Formula, Theory, Remark, E_diss at 0 K [eV]
gas-phase H atom loss from MoH⁺ to form Mo⁺, ωB97M-V//ωB97X-D3(BJ), not checked against measurements, 1.79
the gas-phase dissociation MgH(OiPr)⁻ → Mg(OiPr) + H⁻, ωB97M-V//ωB97X-D3(BJ), not checked against measurements, 2.43
the gas-phase dissociation BF(NH2)⁺ → B(NH2) + F⁺, ωB97M-V//ωB97X-D3(BJ), not checked against measurements, 15.84
the gas-phase dissociation Al(OH2)⁺ → Al⁺ + H2O, ωB97M-V//ωB97X-D3(BJ), not checked against measurements, 1.15
gas-phase dissociation Te(OH)(OiPr)⁻ → Te(OiPr) + OH⁻, ωB97M-V//ωB97X-D3(BJ), not checked against measurements, 2.22
gas-phase F-loss channel [HfF(OH)3]⁺ → [Hf(OH)3]⁺ + F, ωB97M-V//ωB97X-D3(BJ), not checked against measurements, 2.38
the gas-phase dissociation RuH2(PF3)3⁺ (rearranged) → RuH(PF3)3 + H⁺, ωB97M-V//ωB97X-D3(BJ), not checked against measurements, 8.53
gas-phase dissociation RhCp(CO)(OH2)⁺ → Rh(CO)(OH2)⁺ + Cp, ωB97M-V//ωB97X-D3(BJ), not checked against measurements; a ground state's spin is unsure, 3.49
gas-phase dissociation GaMe2(SiCl3)⁺ → GaMe2⁺ + SiCl3, ωB97M-V//ωB97X-D3(BJ), not checked against measurements, 0.52
the gas-phase dissociation SrCl2⁺ → SrCl⁺ + Cl, ωB97M-V//ωB97X-D3(BJ), not checked against measurements, 1.17
OH⁻ + TiF fragmentation channel of gas-phase TiF(OH)⁻, ωB97M-V//ωB97X-D3(BJ), not checked against measurements, 4.26
the gas-phase dissociation Ta(NEt)I3⁻ → TaI3 + NEt⁻, ωB97M-V//ωB97X-D3(BJ), not checked against measurements; a ground state's spin is unsure, 7.78